Calculated properties

## cabriite (Pd2CuSn), at p = 4 GPa
optB86b-vdW results
average DOS within approximately ±0.4 eV of the Fermi level: 0.460 states/eV per atom

## RhSn2 (Cmce), +2% uniaxial strain along [100]
HSE12 results
theoretical bandgap energy: 0.00 eV
experiment: unstrained RhSn2 (C16, I4/mcm): band gap = 0 eV (a metal, no gap)

## ordered MnSn0.5Ge0.5 (I4mm, tetragonal), (001) plane strained biaxially by +2%
HISS results
remark: doubtful: the cells may be in different spin or electronic states, so their differences needn't come from the stated change
average DOS within approximately ±0.2 eV of the Fermi level: 0.147 states/eV per atom
strain-induced change in total energy: -23.86 meV atom⁻¹
avg. in-plane stress (+ = tension): 2.311 GPa

## Co5 Pd1 Pt2 (R3m, rhombohedral), AFM, alternating (11-20) planes
DFT-PBEsol results
calculated density: 13.34 g/cm3
avg. NN distance r_NN: 2.439 Å

## KAuTeSe2 (C2/c)
DFT (r2SCAN) results
bulk modulus B_0: 16 GPa

## Co1 Nb4 Ni1 W2 (R-3m, rhombohedral)
optPBE-vdW results
magnetization M: 0.10 μ_B/atom

## ordered Hg0.2Cd0.8S0.6Se0.4 (Imm2, orthorhombic), at the lattice parameters of HgZn4S3Se2
DFT (r2SCAN) results
avg. NN distance r_NN: 2.416 Å
mean distance d_avg of the 4 nearest atoms from the Cd site: 2.432 Å

## Cu1 F6 Zr1 (Fm-3m, cubic), at the lattice parameters of ZrAuF6
LAK results
spin polarization around the Fermi energy: -100 %
maximum site-projected spin moment: 0.823 μB